DFT results

We ran hybrid DFT (HSE06) on substitutional platinum in diamond cubic Si (charge +1, spin 1/2, about C3v symmetry, nucleus: Si with 4 Si at 2.35 to 2.37 Å, 7.79 Å from the atom with the most spin, mean of 3 alike) (remark: the isotropic part lacks core polarization) and found that its principal ²⁹Si hyperfine value (smallest in size) is -7.04 MHz, its principal ²⁹Si hyperfine value (middle in size) is -7.37 MHz and its principal ²⁹Si hyperfine value (largest in size) is -13.4 MHz. When F on C's site next to P on Si's site in 4H-SiC (space group P63mc) (4H polytype, charge +1, spin 1/2, on the hexagonal site of Si and the quasi-cubic site of C, about C1 symmetry, nucleus: Si with 3 C at 1.86 to 1.88 Å, with the most spin) is calculated with hybrid DFT (HSE06) (remark: the isotropic part lacks core polarization), the principal ²⁹Si hyperfine value (smallest in size) is -360 MHz, the principal ²⁹Si hyperfine value (middle in size) is -362 MHz and the principal ²⁹Si hyperfine value (largest in size) is -541 MHz. We ran hybrid DFT (HSE06) on a fluorine-on-oxygen substitution next to a silicon vacancy in low quartz (SiO$_2$) (charge -2, spin 1/2, about C1 symmetry, nucleus: Si with 4 O at 1.60 to 1.65 Å, 1.6 Å from the atom with the most spin) (remark: HSE06, which gave the structure, may spread the hole too far; the isotropic part lacks core polarization) and found that its principal ²⁹Si hyperfine value (smallest in size) is 30.7 MHz, its principal ²⁹Si hyperfine value (middle in size) is 34.4 MHz and its principal ²⁹Si hyperfine value (largest in size) is 37.2 MHz.